Simulation summary

Formula, Space group, Method, Result
monoclinic NpNa₅S₅, C2/m, r2SCAN meta-GGA, formation energy per atom -1.44 eV/atom
orthorhombic AuRhV, Cmcm, r2SCAN meta-GGA, D(EF) 0.60 per eV per atom
tetragonal C₈H₉F₈N₄NiP, P4/nmm, r2SCAN+rVV10, magnetic moment per atom 0.00 Bohr magnetons per atom
orthorhombic C₂H₅ClZn, Pbca, r2SCAN meta-GGA, electronic band gap at the r2SCAN level without SOC 4.03 eV
monoclinic AsP, C2/m, r2SCAN+rVV10, N_4s(EF) of As in states/(eV·As atom) 0.007; N_4p(EF) of As in states/(eV·As atom) 0.049; N_3p(EF) of P in states/(eV·P atom) 0.041
C18H34N4O6, P-1, r2SCAN+rVV10, Bader volume averaged over C sites 7.3 Å³; Bader volume averaged over H sites 5.7 Å³; Bader volume averaged over O sites 17.4 Å³; Bader volume averaged over N sites 13.4 Å³
orthorhombic AlVB₄, Immm, r2SCAN meta-GGA, interband ε2 at 0.5 eV 42; interband ε2 at 0.75 eV 29; interband ε2 at 1 eV 25; interband ε2 at 1.25 eV 23; interband ε2 at 1.5 eV 19; interband ε2 at 2 eV 14
LaPt2Al3, P6/mmm, r2SCAN meta-GGA, "absorption cross section per particle volume (C_abs/V) for a small sphere immersed in water, 400 to 700 nm 24 μm²/μm³; absorption cross section per particle volume (C_abs/V) for a small sphere immersed in water, 700 to 1350 nm 6.7 μm²/μm³"